First-principles data

At the DFT-r2SCAN level, RhCu2Ga (P4/mmm) shows an electronic density of states near the Fermi level (within about 0.2 eV) of 0.213 states/eV per atom and a Fermi velocity averaged over the Fermi surface of 7.040 10⁵ m/s.
At the HSE12s+SOC level, Nb3Pd (Pm-3n, cubic) shows a computed VBM–CBM gap of 0.00 eV.
According to EAM (force field), TiCuAl5 (P4/mmm, tetragonal) (remark: doubtful: it relaxed to a cell whose proportions differ from the given one's by over 8%) has an atomic volume of 17.4 Å3/atom.
At the DFT-PBEsol level, HfTaW2Mo4 (P4/mmm, tetragonal) shows a lowest zone-centre optic mode frequency (negative when imaginary) of 106.5 cm⁻¹, an ab-plane electron-phonon resistivity at 300 K of 5.086 μΩ-cm, a phonon-limited resistivity along the c axis at 300 K of 4.976 μΩ-cm, a λ_ep of 0.259 and an electron mean free path (EMFP) at 300 K of 15.76 nm.
According to DFT-r2SCAN, La6As2PSb3 (C2/m, monoclinic) has an atomic volume of 32.1 Å3/atom.
At the DFT-r2SCAN level, Sr4NiPtCu2P4 (Imm2, orthorhombic) ((001)-plane biaxial strain: +1%) shows a lattice parameter a of 4.075 Å, a unit-cell edge length b of 17.86 Å, a lattice parameter c of 6.951 Å, a density of 5.614 g/cm^3, a mean NN distance of 2.586 Å and a smallest first-neighbour distance of phosphorus of 2.209 Å.
At the PBEsol+DMFT level, Mo2Mn3Si (R-3m, rhombohedral) shows a largest paramagnetic-state d-shell local moment at long times of 1.204 μ_B, a largest equal-time local magnetic moment of any d shell of 2.275 μ_B and a mass enhancement factor of 2.361.
According to DFT-HSE06, Al3B2As5 (Imm2) has a computed VBM–CBM gap of 1.24 eV.
At the DFT-r2SCAN level, Ba2ZrTiO6 (Fm-3m, cubic) shows a lattice parameter a of 8.191 Å, a density of 6.162 g/cm^3, a mean NN distance of 2.181 Å, a smallest first-neighbour distance of zirconium of 2.108 Å and a first-shell Zr bond distance (max.) of 2.108 Å.
According to r2SCAN+D3(BJ), Hg2Cd2Se2TeS (P1, triclinic) has an atomic volume of 29.2 Å3/atom.
According to HISS, hcp Al (P63/mmc) (-1.6% uniaxial strain along [0001]) has a Fermi velocity averaged over the Fermi surface of 17.03 10⁵ m/s and a tension-positive uniaxial stress of -1.591 GPa.
At the MACE-MPA-0+D3(BJ) (machine-learned potential) level, CdSnS3 (R-3, rhombohedral) shows a bulk modulus B_0 of 70 GPa.
At the DFT-r2SCAN level, SrHfO3 (Imma, orthorhombic) (in the unit cell of SrPtO3) shows a lowest zone-centre optic mode frequency (negative when imaginary) of 107.4 cm⁻¹.
At the DFT-PBEsol level, CrS2 (Pa-3, cubic) shows an atomic volume of 14.8 Å3/atom.
According to DFT-HSE06, Ti4WRu3 (P4/mmm, tetragonal) has a formation enthalpy of -0.73 eV per atom.
At the PBEsol+DMFT level, HfTiZrSn (P4mm) (on the lattice of HfTiNbSn) shows a largest paramagnetic-state d-shell local moment at long times of 0.228 μ_B, a largest equal-time local magnetic moment of any d shell of 1.663 μ_B and a mass enhancement factor of 1.084.